We ran PBEsol (partly with r2SCAN force constants) + T-matrix and Boltzmann transport on Ga on Si's site in 4H-SiC [P63mc] (4H polytype, hexagonal (h) Si site, charge -1, no free-carrier scattering, 1e20 defects/cm³) (remark: the same calculation in r2SCAN missed its lab check on dopants that give free carriers; from a small supercell, whose images affect the defect strongly) and found that its mean phonon-defect scattering rate from the mass change alone (2 THz) is 0.21 ns⁻¹, its mean phonon-defect scattering rate from the mass change alone (3 THz) is 1.3 ns⁻¹, its mean phonon-defect scattering rate from the mass change alone (4 THz) is 6.0 ns⁻¹, its mean phonon-defect scattering rate from the mass change alone (6 THz) is 110 ns⁻¹, its mean phonon-defect scattering rate from the mass change alone (8 THz) is 92 ns⁻¹ and its mean phonon-defect scattering rate from the mass change alone (12 THz) is 50 ns⁻¹.